Computed values

## TaV2Ge6 in C222, (001) surface, 6.6 Å film
GGA-PBEsol results
specific surface energy: 1.80 J/m2

## IrGa2O6 in Pnnm, (010) surface, 10.3 Å film
r²SCAN results
specific surface energy: 1.33 J/m2

## (11-20)-oriented MgAs2O6 surface in P-31m, No. 162, 9.6 Å film
PBEsol+D3(BJ) results
remark: doubtful: it includes the strain energy of another functional's geometry
specific surface energy: 1.68 J/m2

## YGeBi in Cmcm, (001) surface, 12.4 Å film
vdW-DF3-opt2 results
remark: doubtful: it includes the strain energy of another functional's geometry
specific surface energy: 0.80 J/m2

## GaAl2B2N5 in Imm2, (010) surface, 14.3 Å film
HSE results
specific surface energy: 2.97 J/m2

## AuCu3-type YSn3 in Pm-3m, (111) surface, 8.0 Å film
DFT-LDA results
remark: doubtful: it includes the strain energy of another functional's geometry
specific surface energy: 0.62 J/m2

## (11-20)-oriented Nb4InC2P surface in P-6m2, No. 187, 8.0 Å film
HSE results
remark: doubtful: it includes the strain energy of another functional's geometry
specific surface energy: 2.58 J/m2

## (11-20)-oriented Y3AsS2 surface in P-3m1, No. 164, 5.9 Å film
DFT-LDA results
remark: doubtful: it includes the strain energy of another functional's geometry
specific surface energy: 1.43 J/m2

## (11-20)-oriented SrVZnF6 surface in P312, No. 149, 10.8 Å film
GGA-PBEsol results
specific surface energy: 0.60 J/m2

## (110)-oriented rock-salt strontium sulfide surface, 4.2 Å film
rVV10 results
remark: doubtful: it includes the strain energy of another functional's geometry
specific surface energy: 0.86 J/m2

## CuNiSbS3 in P212121, (001) surface, 12.1 Å film
GGA-PBEsol results
specific surface energy: 0.38 J/m2

## Ba3Zn4Ge2 in C2/m, (010) surface, 8.8 Å film
HSE results
remark: doubtful: it includes the strain energy of another functional's geometry
specific surface energy: 0.69 J/m2

## (11-20)-oriented La3Bi2S surface in P-3m1, No. 164, 8.9 Å film
MACE-MPA-0 (machine-learned potential) results
specific surface energy: 0.74 J/m2

## (100)-oriented TiSiNbGe3 surface in C2, No. 5, 6.4 Å film
r2SCAN+SOC results
remark: doubtful: it includes the strain energy of another functional's geometry
specific surface energy: 1.66 J/m2

## Sr2Rh3Sb4 in Fmmm, (001) surface, 6.6 Å film
MACE-MPA-0 (machine-learned potential) results
specific surface energy: 0.24 J/m2

## (11-20)-oriented HfTaB4 surface in P6/mmm, No. 191, 7.8 Å film
r2SCAN+SOC results
specific surface energy: 2.86 J/m2